Compound & Case & Theory & Remark & Distance between the attacked Nb and the leaving O [Å] & Distance from the molecule-derived O to the attacked Nb site [Å] & Distance between the attacking molecule's oxygen and the transferring hydrogen [Å] & Distance between the leaving-group oxygen and the transferring hydrogen [Å] \\
\hline
amorphous phase of Nb$_{2}$O$_{5}$ & reaction Nb-O + H2O → Nb-OH + H-O of one molecule with one Nb-O bond, at one 1.86 Å bond picked for a low transition state and for a low product, with the attacked Nb bonded to 5 O, and the leaving O to 2 Nb at an angle of 110° to the bond, with the molecule beside it, before it reacts & r2SCAN+rVV10 & a learned potential made the glass; other bonds change too & 1.88 & 2.12 & 1.02 & 2.46 \\